Compound	Case	Theory	Result
rutile (titanium(IV) oxide)	substitutional Pt impurity at the Ti site, q = +1, S = 1/2, approximately C1 symmetry	DD-PBE0 on HSE06 geometries	total oxygen spin population 0.73 electrons; total platinum spin population 0.32 electrons; total titanium spin population -0.04 electrons
monoclinic zirconium(IV) oxide	substitutional Ru impurity at the Zr site, q = +1, S = 3/2, approximately C1 symmetry	r2SCAN on HSE06 geometries	total oxygen spin population 0.90 electrons; total ruthenium spin population 2.06 electrons; total zirconium spin population 0.05 electrons